Calculated properties

formula, symmetry, system, theory, nearest-neighbor distance averaged over all atoms [angstrom], average of the 6 shortest interatomic distances from the Hf site [angstrom]
Hf₂TiC₃, I4/mmm, same cell size and shape as Ta₂TiC₃, DFT (r2SCAN), 2.172, 2.223